## Si vacancy near the SiO2/4H-SiC(11-20) interface, distance to interface 1: 5.3 Å, within 4H-SiC, site coordination: 4 C
HSE06 results
remark: one site in one model; the defect moves or rebonds away from this site; this method missed its lab check
vertical (+2 → +1) level relative to the valence band maximum of 4H-SiC: 1.64 eV
structural relaxation energy after vertical charging, q = +2 to q = +1: 0.36 eV
vertical (+1 → +2) level relative to the valence band maximum of 4H-SiC: 0.91 eV
structural relaxation energy after vertical charging, q = +1 to q = +2: 0.37 eV
mass-weighted displacement ΔQ between charge states +2 and +1: 0.8 amu^½ Å